Calculated properties

Calculations on NH2 adsorbed on Ir(211) with rev-vdW-DF2 yield a shortest N-Ir distance (adsorbate N, surface Ir) of 2.08 Å and a N–H bond length in the adsorbate of 1.02 Å.